Simulation summary

compound; space group; system; method; remark; result
AgHg2BSe4; #82; (001) in-plane biaxial strain of +0.8%; r2SCAN; -; strain normal to the (001) plane -1.107 %
InAl2As3; #156; -; PET-OMAD-S+D3(BJ) (machine-learned potential); -; volume 23.9 Å³ per atom
AlGeTe3; #162; -; LDA; -; bulk modulus 30 GPa
CaIn2S4; #66; -; PBEsol; -; "lowest optical phonon at the zone centre (negative if imaginary) 49.13 cm⁻¹; mean electronic relative permittivity 6.620; mean lattice thermal conductivity at 300 K 1.717 W/(m K); mean lattice thermal conductivity at 300 K with a single isotope of each element 1.722 W/(m K); long-wavelength refractive index (mean over directions) 2.573"
RbNaTl2Si2; #99; -; LDA; doubtful: it includes the strain energy of another functional's geometry; formation energy 0.16 eV per atom
SnZn4Te5; P3m1; -; LDA; -; volume 29.8 Å³ per atom
Sr2CaInN; #123; -; r2SCAN; -; resistivity at 300 K 73.9 μΩ cm
NbWGe2Si2; #99; -; rev-vdW-DF2; -; density of states within about 0.2 eV of the Fermi level 0.257 states/eV per atom
BiSeBr; #186; (0001) in-plane biaxial strain of +2.25%, no out-of-plane cell relaxation; r2SCAN+D3(BJ); -; lowest optical phonon at the zone centre (negative if imaginary) 15.92 cm⁻¹
ScHOSe; #11; -; PBEsol; -; "lowest optical phonon at the zone centre (negative if imaginary) 96.38 cm⁻¹; mean electronic relative permittivity 7.203; long-wavelength refractive index (mean over directions) 2.684"
HfW2O8; #164; (0001) in-plane biaxial strain of -0.8%; r2SCAN+D3(BJ); -; "energy relative to the unstrained cell 0.734 meV/atom; mean in-plane stress, positive in tension -0.942 GPa"
InAl2Sb3; Imm2; -; PBEsol; -; bulk modulus 50 GPa